* (112̄0)-oriented Hf₂CoCuGe₂ surface (P3m1), film thickness 6.1 Å: r²SCAN average nearest-neighbor distance 2.487 Å, slab thickness between the outermost nuclei 4.399 Å, minimum distance between any two atoms 2.353 Å
* Na₂NiPbO₄ (P2/m), F substituting for O (F_O) (next to 3 Na, 2 Ni and 1 Pb), 6.25% F doping: HSE computed maximum gap around the Fermi energy 0.874 eV, computed electronic gap between occupied and empty levels 0.403 eV, total magnetization of the cell 9 Bohr magnetons, highest spin moment of any atom 1.748 Bohr magnetons
* TaVGe (P4/nmm), neutral Ge-on-vanadium antisite (Ge_V), 24-atom host supercell: BEEF-vdW DOS near EF (about ±0.4 eV) 0.576 states/eV per atom
* (101̄0)-oriented NbMoCo₄ surface (P3̄m1), film thickness 8.1 Å: HSEsol (remark: doubtful: it includes the strain energy of another functional's geometry) specific surface energy 2.85 J/m^2
* MgCdZn6S8 (P-42m), Bi substituting for Zn (site 1 of 3), 1 in 12: r2SCAN+rVV10 total magnetization of the cell 1 Bohr magnetons, highest spin moment of any atom 0.279 Bohr magnetons
* Pd₅Au₃ (Cmmm): LDA DOS near EF (about ±0.4 eV) 1.138 states/eV per atom
* Nb₅MoSn₂ (P4̄m2), vanadium substituting for Nb (site 1 of 2), 5% V doping: GGA-PBEsol DOS near EF (about ±0.4 eV) 1.002 states/eV per atom
* α-quartz SiO₂: rigid-ion Morse (force field) bulk elastic modulus 38 GPa [experiment: bulk modulus 39 GPa (quartz, 298 K)]
* SnZrS3 (Pnma), (010) surface, 3.7 Å film: r2SCAN+D3(BJ) electron affinity 4.19 eV
* (100)-oriented ordered In₀.₆Ga₀.₄Sb surface (I4̄m2), film thickness 4.5 Å: GGA-PBEsol electron affinity 4.05 eV
* (010)-oriented MgYRh surface (Pnma), film thickness 8.1 Å: HSE computed band gap Eg 0.00 eV
* NiCuC₄N₄, freestanding sheet: optB88-vdW highest spin moment of any atom 0.591 Bohr magnetons
* (112̄0)-oriented rosiaite-type MnSb₂O₆ surface, film thickness 5.2 Å: HSE (remark: doubtful: the cell's symmetry or starting geometry may have kept it from a lower structure) ionization energy 6.58 eV
* (100)-oriented MgZn₂Se₃ surface (I4̄m2), film thickness 6.1 Å: vdW-DF3-opt1 ionization energy 5.88 eV
* NiSi (Pmmn): HSE03 DOS near EF (about ±0.4 eV) 0.220 states/eV per atom
* In₂GaP₂Sb (Imm2): PET-OMat-S (machine-learned potential) formation enthalpy -0.21 eV/atom
* Sb2SSeI2 (Pm), neutral S-on-I antisite (3-fold site), 24-atom cell, from the pure elements: rVV10 formation enthalpy 1.21 eV
* CaCu₂Si (R3̄m): PET-OMat-S (machine-learned potential) bulk elastic modulus 71 GPa
* Sr₄RuFe₃O₁₂ (P4/mmm): r2SCAN+rVV10 DOS near EF (about ±0.4 eV) 0.156 states/eV per atom, near-EF spin polarization 18.46 %, highest spin moment of any atom 3.790 Bohr magnetons
* (100)-oriented CaAu₂In₂ surface (I4/mmm), film thickness 8.6 Å: r²SCAN average nearest-neighbor distance 2.821 Å, slab thickness between the outermost nuclei 7.128 Å, minimum distance between any two atoms 2.701 Å
* YAu₃ (Pmmn), Zn substituting for Au (Zn_Au) (site 1 of 2), 1/24 substitution: HSE DOS near EF (about ±0.4 eV) 0.305 states/eV per atom
* Ti2MoGe6 (C222), (001) surface, 6.7 Å film: r²SCAN computed band gap Eg 0.00 eV
* K₃AuSn₄ (Pmmn), neutral Au vacancy (V_Au), 32-atom host supercell: r2SCAN+rVV10 computed electronic gap between occupied and empty levels 0.000 eV
* IrNi4Zn5 (P4/mmm), (110) surface, 6.2 Å film: LDA (remark: doubtful: it includes the strain energy of another functional's geometry) specific surface energy 2.45 J/m^2
* (110)-oriented Ta₅Mo surface (P4/mmm), film thickness 4.6 Å: HISS DOS near EF (about ±0.2 eV) 0.986 states/eV per atom
* Rb₂CdSbH (P2₁/m), In substituting for Cd (In_Cd), 1/6 substitution: r²SCAN computed maximum gap around the Fermi energy 0.640 eV, computed electronic gap between occupied and empty levels 0.640 eV
* scheelite ScVO₄, Pd substituting for vanadium (Pd_V), 1/4 substitution: r²SCAN substitution energy E_sub 9.80 eV
* HfZrPdS₆ (P1): GGA-PBEsol mass per unit volume 5.209 g/cm3, average nearest-neighbor distance 2.318 Å, unit-cell edge length a 3.416 Å, b-axis lattice constant 5.818 Å, lattice parameter c 9.827 Å, Zr–neighbour distance averaged over the 7 closest atoms 2.612 Å
* (112̄0)-oriented Fe₂Co surface (P6̄m2), film thickness 6.1 Å: PET-OMat-S (machine-learned potential) specific surface energy 2.37 J/m^2
* (112̄0)-oriented hcp Ni surface, film thickness 7.3 Å: LDA DOS near EF (about ±0.2 eV) 1.847 states/eV per atom, near-EF spin polarization -81.05 %, highest spin moment of any atom 0.726 Bohr magnetons
* Sc₃O (P6₃22): r²SCAN unit-cell edge length a 5.638 Å, lattice parameter c 5.200 Å, mass per unit volume 3.500 g/cm3, average nearest-neighbor distance 2.245 Å, minimum distance between any two atoms 2.245 Å
* Zr2SeS3 (Pm): r2SCAN+D3(BJ) bulk elastic modulus 36 GPa